Computed values

At the vdW-DF3-opt2 level, a (110)-oriented Sr4Mg3Ag surface (P4/mmm) (14.3 Å film) (remark: doubtful: it includes the strain energy of another functional's geometry) shows a surface energy per unit area of 0.58 J m-2. At the MACE-MPA-0 (machine-learned potential) level, Zr3Rh2PdAl3 (P-62m) shows an atomic volume of 17.4 A^3/atom. According to HISS, HfSnPtSe6 (R3) has a computed bandgap energy of 1.62 eV. At the PET-MAD-S 1.6 (machine-learned potential) level, Cd3ZnHgSeTe4 (Pm) shows a bulk elastic modulus of 41 GPa.